Computed values

NaErTi2O6 (space group Pmc21) was studied in r2SCAN+rVV10, where its static dielectric constant equals 48.6.
trigonal Ti2VC3 (space group P-3m1) (spin-orbit: if heavy) was studied in linear response in r2SCAN, where its electron-phonon mass enhancement parameter λ equals 0.51.
rhombohedral ScCr(BO3)2 (space group R-3) was studied in DFT (r2SCAN), where its cell volume per atom equals 9.3 Å³ per atom.
Within DFT (r2SCAN), hexagonal molybdenum mononitride (space group P6_3/mmc) is found to have a signed spin polarisation of the current (majority +, minority −) of 0.00 %, a minimum plasma frequency over all directions of 3.40 eV, a plasma frequency maximized over polarization directions of 8.06 eV, a resistivity–MFP product of 7.9 10⁻¹⁶ Ω m², a ρ × λ (best axis) of 5.9 10⁻¹⁶ Ω m² and a product of bulk resistivity and mean free path along the least favourable axis of 25.1 10⁻¹⁶ Ω m².